Crystal; Symmetry; Case; Method; Result
SnSi4C5; R3m; at 9 GPa; GGA-PBE; volume change -4.286 %
ordered Zr₀.₅Ti₀.₅Si; Pmn2₁, orthorhombic; under biaxial strain of +1.2% in the (001) plane; GGA-PBE; "largest Si–ligand distance in the first coordination shell 2.958 Å; out-of-plane strain normal to (001) -0.607 %"
Pb₂GaNbO₆; P4/mmm, tetragonal; -; GGA-PBEsol; calculated E_gap 1.26 eV
Sb₂Se₃; -; atomically thin sheet; LAK; calculated E_gap 0.93 eV